First-principles data

When Li3VO4 (P2/c) (-3% uniaxial deformation along [010]) is calculated with r2SCAN, the orientationally averaged effective hole mass (harmonic average) is 1.505 m0, the energy relative to the unstrained structure is 4.918 meV atom⁻¹ and the uniaxial stress σ (positive in tension) is -6.085 GPa.
When CSe2 (P42/mnm) is calculated with HSE06+D3 (remark: doubtful), the orientationally averaged effective hole mass (harmonic average) is 0.870 m0.
When LiAg2InCl6 (R3) is calculated with r2SCAN, the orientationally averaged effective hole mass (harmonic average) is 2.924 m0.
When CaPbTe2 (P4/mmm) is calculated with r2SCAN, the orientationally averaged effective hole mass (harmonic average) is 0.142 m0, the Voigt–Reuss–Hill shear modulus is 24.72 GPa, the VRH-averaged elastic modulus E is 61.77 GPa, the c11 is 74.99 GPa and the c12 is 39.46 GPa.
We ran rev-vdW-DF2 on Mo3S4Se2 (Cm) (biaxial ε_∥ = +1.5%, (001) plane) and found that its orientationally averaged effective hole mass (harmonic average) is 0.821 m0, its energy relative to the unstrained structure is 2.719 meV atom⁻¹ and its average in-plane normal stress (+ tensile, − compressive) is 1.624 GPa.
We ran HISS on C10F8 (P21/c) (+1.6% uniaxial deformation along [010]) (remark: doubtful) and found that its orientationally averaged effective hole mass (harmonic average) is 8.364 m0.
When Pb4Cd2Se5Te (P-3m1) is calculated with r2SCAN, the orientationally averaged effective hole mass (harmonic average) is 0.236 m0, the Voigt–Reuss–Hill shear modulus is 25.16 GPa, the VRH-averaged elastic modulus E is 65.42 GPa, the c11 is 84.69 GPa and the c12 is 38.03 GPa.
When InGaPAs (Pmm2) is calculated with LDA (remark: doubtful: the gap is so narrow that the bands may be inverted), the orientationally averaged effective hole mass (harmonic average) is 0.054 m0.